Simulation summary

Crystal & Symmetry & Case & Functional & Remark & Result \\
\hline
monoclinic ZrO$_2$ & P2$_1$/c & Ge$_{\mathrm{Zr}}$–V$_{\mathrm{O}}$ pair, charge +1, spin 1/2, on the O site with 3 Zr at a mean 2.09 Å, about C1 symmetry, nucleus: O with 3 Zr at 2.04 to 2.21 Å, 2.81 Å from the atom with the most spin & r2SCAN on HSE06 geometries & this charge is never the stable one & nuclear quadrupole coupling constant of ¹⁷O 1.20 MHz; spin-up minus spin-down electron count in the atom's Voronoi cell 0.067 electrons \\
beta-Ga$_2$O$_3$ & - & C$_{\mathrm{O}}$–Ge$_{\mathrm{Ga}}$ pair, charge 0, spin 1/2, on the Ga site with 4 O at a mean 1.84 Å and the O site with 3 Ga at a mean 1.87 Å, about C1 symmetry, nucleus: O with 1 Ge at 1.81 Å and 3 Ga at 2.03 to 2.22 Å, 2.96 Å from the atom with the most spin & r2SCAN on HSE06 geometries & - & nuclear quadrupole coupling constant of ¹⁷O -4.31 MHz; spin-up minus spin-down electron count in the atom's Voronoi cell 0.010 electrons \\
rutile (TiO$_2$) & - & point defect Tc$_{\mathrm{Ti}}$, charge +1, spin 1, about C2 symmetry, nucleus: O with 2 Ti at 1.95 to 1.96 Å and 1 Tc at 1.99 Å, 1.99 Å from the atom with the most spin, mean of 2 alike & DD-PBE0 on HSE06 geometries & the sign means little, as η is near 1 & nuclear quadrupole coupling constant of ¹⁷O -2.85 MHz \\
hexagonal La$_2$O$_3$ & - & point defect Cr$_{\mathrm{La}}$, charge -1, spin 2, about C1 symmetry, nucleus: O with 1 Cr at 2.11 Å and 5 La at 2.67 to 2.97 Å, 2.11 Å from the atom with the most spin & r2SCAN on HSE06 geometries & - & nuclear quadrupole coupling constant of ¹⁷O -2.12 MHz; spin-up minus spin-down electron count in the atom's Voronoi cell 0.033 electrons \\
m-HfO$_2$ & - & La$_{\mathrm{Hf}}$–Lu$_{\mathrm{Hf}}$ pair, charge -1, spin 1/2, about C1 symmetry, nucleus: O with 1 Hf at 2.07 Å, 1 O at 2.13 Å, 1 Lu at 2.14 Å and 1 La at 2.30 Å, with the most spin & r2SCAN on HSE06 geometries & this charge is never the stable one & nuclear quadrupole coupling constant of ¹⁷O -8.40 MHz; spin-up minus spin-down electron count in the atom's Voronoi cell 0.496 electrons \\
4H-SiC & - & S$_{\mathrm{C}}$–O$_{\mathrm{i}}$ pair, 4H polytype, charge +1, spin 1/2, on the quasi-cubic site of C, about C1 symmetry, nucleus: O with 3 Si at 1.67 to 1.78 Å, part of the defect, 2.1 Å from the atom with the most spin & r2SCAN on HSE06 geometries & this charge is never the stable one & nuclear quadrupole coupling constant of ¹⁷O 4.68 MHz; spin-up minus spin-down electron count in the atom's Voronoi cell 0.118 electrons \\
cubic Y$_2$O$_3$ & Ia-3 & point defect Hf$_{\mathrm{Y}}$, charge 0, spin 1/2, on the Y site with 6 O at a mean 2.28 Å, about C1 symmetry, nucleus: O with 4 Y at 2.22 to 2.29 Å, 2.24 Å from the atom with the most spin & r2SCAN on HSE06 geometries & - & nuclear quadrupole coupling constant of ¹⁷O -0.91 MHz; spin-up minus spin-down electron count in the atom's Voronoi cell 0.065 electrons \\
HfSiO$_4$ & I4$_1$/amd & F$_{\mathrm{O}}$–Y$_{\mathrm{Hf}}$ pair, charge +1, spin 1/2, about Cs symmetry, nucleus: O with 1 Si at 1.60 Å and 2 Hf at 2.14 to 2.30 Å, 2.66 Å from the atom with the most spin, mean of 2 alike & DD-PBE0 on HSE06 geometries & the sign means little, as η is near 1 & nuclear quadrupole coupling constant of ¹⁷O -2.58 MHz \\
α-Al$_2$O$_3$ & R-3c & Ge$_{\mathrm{Al}}$–Mg$_{\mathrm{Al}}$ pair, charge +1, spin 1/2, about C1 symmetry, nucleus: O with 4 Al at 1.87 to 2.03 Å, 2.56 Å from the atom with the most spin & HSE06 hybrid DFT & HSE06, which gave the structure, may spread the hole too far; the sign means little, as η is near 1 & nuclear quadrupole coupling constant of ¹⁷O -0.96 MHz; η$_Q$ 0.97 \\
BN & F-43m & O on N's site next to a vacancy of N, charge +1, spin 1/2, about Cs symmetry, nucleus: O with 3 B at 1.54 to 1.55 Å, part of the defect, 2.27 Å from the atom with the most spin & r2SCAN on HSE06 geometries & this charge is never the stable one & nuclear quadrupole coupling constant of ¹⁷O 6.58 MHz; spin-up minus spin-down electron count in the atom's Voronoi cell 0.034 electrons \\
MgO & - & B$_{\mathrm{Mg}}$–F$_{\mathrm{O}}$ pair, charge +1, spin 1/2, about Cs symmetry, nucleus: O with 1 B at 1.53 Å and 5 Mg at 2.09 to 2.40 Å, 1.53 Å from the atom with the most spin, mean of 2 alike & r2SCAN on HSE06 geometries & - & nuclear quadrupole coupling constant of ¹⁷O -4.20 MHz; spin-up minus spin-down electron count in the atom's Voronoi cell 0.051 electrons \\
HfZrO4 & Pc & C on O's site next to Sr on Hf's site, polar orthorhombic phase, Hf and Zr in alternate (001) planes, charge -1, spin 1/2, on the O site with 2 Hf and 1 Zr at a mean 2.11 Å, about C1 symmetry, nucleus: O with 2 Hf at 2.16 to 2.46 Å and 2 Zr at 2.18 to 2.19 Å, 2.65 Å from the atom with the most spin & r2SCAN on HSE06 geometries & - & nuclear quadrupole coupling constant of ¹⁷O 1.17 MHz; spin-up minus spin-down electron count in the atom's Voronoi cell 0.030 electrons \\
ZrSiO$_4$ & I4$_1$/amd & La$_{\mathrm{Zr}}$–H$_{\mathrm{i}}$ pair, charge -1, spin 1/2, about C1 symmetry, nucleus: O with 1 Si at 1.61 Å and 2 Zr at 2.18 to 2.21 Å, 2.21 Å from the atom with the most spin & r2SCAN on HSE06 geometries & this charge is never the stable one & nuclear quadrupole coupling constant of ¹⁷O -2.52 MHz; spin-up minus spin-down electron count in the atom's Voronoi cell 0.042 electrons \\
InP & - & O$_{\mathrm{P}}$–V$_{\mathrm{In}}$ pair, charge -1, spin 1/2, about Cs symmetry, nucleus: O with 3 In at 2.18 Å, part of the defect, 4.82 Å from the atom with the most spin & r2SCAN on HSE06 geometries & - & nuclear quadrupole coupling constant of ¹⁷O 6.84 MHz; spin-up minus spin-down electron count in the atom's Voronoi cell 0.001 electrons \\
rutile GeO$_2$ & P4$_2$/mnm & Ga$_{\mathrm{Ge}}$–V$_{\mathrm{O}}$ pair, charge 0, spin 1/2, about Cs symmetry, nucleus: O with 3 Ge at 1.87 to 1.93 Å, 1.93 Å from the atom with the most spin, mean of 2 alike & r2SCAN on HSE06 geometries & this charge is never the stable one & nuclear quadrupole coupling constant of ¹⁷O 7.75 MHz; spin-up minus spin-down electron count in the atom's Voronoi cell 0.057 electrons \\